Calculated properties

formula  symmetry  case  functional  remark  result
GaSnBi2  Fm-3m  -  DFT-r2SCAN  doubtful  average Fermi velocity 10.04 10⁵ m/s
α-titanium  P6$_3$/mmc  [0001], [11-20] shear strain component = +4.5%  DFT-HSE06  -  average Fermi velocity 4.631 10⁵ m/s
Si$_2$BGe  C2/m  -  DFT-HSE06  -  average Fermi velocity 9.704 10⁵ m/s
ReMn$_2$Ga  Fm-3m  -  WC  -  average Fermi velocity 2.561 10⁵ m/s
Te$_2$Se  P-3m1  -  HSE06+D3(BJ)  -  average Fermi velocity 6.376 10⁵ m/s
AgAuNiSn  P3m1  at 5 GPa  DFT-r2SCAN  doubtful  average Fermi velocity 6.442 10⁵ m/s
LiCu3  Pm-3m  on the lattice of AuCu3  OFR2  doubtful  average Fermi velocity 7.743 10⁵ m/s
indium bismuthide  P-6m2  -1% axial strain in the [0001] direction  DFT-HSE06  -  average Fermi velocity 11.99 10⁵ m/s; uniaxial stress (+ tensile, − compressive) -1.093 GPa
Sr$_2$CoGe  R3m  -1% axial strain in the [0001] direction  DFT-r2SCAN  doubtful  average Fermi velocity 2.931 10⁵ m/s
InPbTe$_2$  P4/mmm  -  SCAN  doubtful  average Fermi velocity 5.731 10⁵ m/s
B2 IrAl  Pm-3m  +1.5% biaxial strain in (111), no Poisson relaxation  DFT-HSE06  doubtful  average Fermi velocity 6.166 10⁵ m/s
hcp magnesium metal  -  biaxial ε$_∥$ = +2%, (0001) plane  TPSS  -  average Fermi velocity 10.04 10⁵ m/s
WRhNi2  I4/mmm  -1.5% biaxial strain in the (100) plane  DFT-r2SCAN  -  average Fermi velocity 3.430 10⁵ m/s; energy relative to the unstrained structure 5.641 meV atom⁻¹; avg. in-plane stress (+ = tension) -5.014 GPa
ordered GaP$_{0.5}$As$_{0.5}$  P4/mmm  in the unit cell of In$_2$PAs  rVV10  -  average Fermi velocity 6.517 10⁵ m/s
TaW2Cu  Fm-3m  -  OFR2  -  average Fermi velocity 2.432 10⁵ m/s
AuCu3-type uranium trialuminide  -  +1.5% axial strain in the [001] direction  DFT-r2SCAN  not the ground state; doubtful  average Fermi velocity 3.972 10⁵ m/s
MgInSnSb  P4mm  in the unit cell of MgInSnBi  DFT-HSE06  -  average Fermi velocity 9.857 10⁵ m/s
Cu$_2$AgSb  P4/mmm  -  DFT-r2SCAN  doubtful  average Fermi velocity 9.970 10⁵ m/s
hcp tin  P6$_3$/mmc  -  DFT-PBEsol  doubtful  average Fermi velocity 12.50 10⁵ m/s
L10 AuCu  P4/mmm  +1.6% uniaxial strain along [110]  vdW-DF3-opt2  doubtful  average Fermi velocity 10.04 10⁵ m/s
bismuth monotelluride  P6$_3$/mmc  -  DFT-PBEsol  -  average Fermi velocity 4.699 10⁵ m/s
L21 TiFe$_2$Ga  -  -  MS1  doubtful  average Fermi velocity 2.666 10⁵ m/s; electron spin polarization in an energy window around E$_F$ -44.31 %; maximum site-projected spin moment 1.932 Bohr magnetons
NbPt3  I4/mmm  +1.2% biaxial strain in the (001) plane  DFT-PBEsol  -  average Fermi velocity 4.514 10⁵ m/s; energy relative to the unstrained structure 4.133 meV atom⁻¹; avg. in-plane stress (+ = tension) 4.121 GPa
ferrous sulfide  P6$_3$/mmc  -  DFT-PBEsol  doubtful  average Fermi velocity 2.546 10⁵ m/s
anti-CdI2-type tantalum hemicarbide  -  -  DFT-PBEsol  doubtful  average Fermi velocity 4.061 10⁵ m/s
AuCuIn$_2$  P-6m2  -  DFT-r2SCAN  doubtful  average Fermi velocity 9.629 10⁵ m/s
Co$_2$AgNi  P4/mmm  -  SOGGA11  doubtful  average Fermi velocity 2.042 10⁵ m/s
BaSrRhGe  R3m  biaxial ε$_∥$ = -1%, (0001) plane  DFT-r2SCAN  doubtful  average Fermi velocity 2.420 10⁵ m/s
TaCu$_2$  Immm  -  DFT-HSE06  -  average Fermi velocity 6.261 10⁵ m/s
HfN  P63/mmc  -2.25% uniaxial strain along [0001]  MS-PBEl  doubtful  average Fermi velocity 5.248 10⁵ m/s
HgSbAs  P3m1  -  rev-vdW-DF2  doubtful  average Fermi velocity 8.355 10⁵ m/s
V$_2$WFe  Fm-3m  -  DFT-HSE06  doubtful  average Fermi velocity 3.460 10⁵ m/s